* Ir<sub>8</sub>Nb (I4/mmm): PBEsol incompressibility 364 GPa
* C<sub>5</sub>MoTi<sub>3</sub>V (Cm): r2SCAN volume per atom 9.9 Å3/atom
* ordered Hf<sub>0.5</sub>Zr<sub>0.5</sub>Si (110) (P4/mmm), film thickness 13.3 Å: LDA (VWN) (remark: doubtful) DOS near E<sub>F</sub> (about ±0.2 eV) 0.314 states/eV per atom
* ordered Ga<sub>0.5</sub>Al<sub>0.5</sub>P (P3m1), neutral vacant phosphorus site (Va<sub>P</sub>) (site 7 of 8), 48 atoms/cell: LDA (remark: doubtful: the moment doesn't fit the electron count, so bands are partly filled on this k-mesh) net magnetic moment of the simulation cell (spin only) 0.872 Bohr magnetons, largest on-site spin moment 0.158 Bohr magnetons